Calculated properties

| Formula | Case | Method | Remark | Share of the named motion in the band [%] |
|---|---|---|---|---|
| bare β-Si3N4(0001) | band of the twist of CH2 bonded to C and N (mixed with the wag of CH2 bonded to C and N; the higher in wavenumber of 2 such; 3 modes per cell) at the reacting site after the step Hf(NEtMe)4 → Hf(NEtMe)3* + NEtMe*, 1.5 nm² cell | r2SCAN+rVV10 | the product may have lower forms | 49 |
| hydroxylated monoclinic HfO2(-111), with 2.3 terminal OH and 2.3 bridging OH per nm² | band of the torsion of OH bonded to Hf (mixed with the motion of the slab's own bonds; one mode per cell) at the reacting site before the step O-H* + MoO2Cl2 → O-MoO2Cl* + HCl, 1.3 nm² cell | r2SCAN+rVV10 | less sure, as it couples to atoms that were held | 63 |
| alpha-cristobalite SiO₂ (101) surface carrying 4.9 × 10¹⁴ NH₂/cm² | band of the rock of CH3 bonded to Si (the highest in wavenumber of 3 such; 3 modes per cell) at the reacting site after the step N-H* + SiMe3(NMe2) → N-SiMe3* + HNMe2, 1.6 nm² supercell | r2SCAN+rVV10 | one of several forms of this termination; the product may have lower forms | 72 |
| H-passivated Si(100)-2×1 surface made up of H–Si–Si–H dimers | band of the rock of CH3 bonded to C (mixed with the C-C stretch of CH2 bonded to C and Si; C-C stretch of CH3 bonded to C; the higher in wavenumber of 2 such; one mode per cell) at the reacting site after the step Si-H* + Si(nPr)(OMe)3 → Si-Si(nPr)(OMe)2* + MeOH, 1.2 nm² supercell | r2SCAN+rVV10 | the product may have lower forms | 36 |
| hydroxylated α-Al2O3(0001), with 15.3 bridging OH per nm² | band of the Al-O stretch of OH bonded to two Al (mixed with the motion of the slab's own bonds; one mode per cell) at the reacting site after the step O-HfCl3* + H2O → O-HfCl2(OH)* + HCl (earlier: HfCl4 binds at O-H and loses Cl as HCl), 1.4 nm² cell | r2SCAN+rVV10 | the product may have lower forms; less sure, as it couples to atoms that were held | 55 |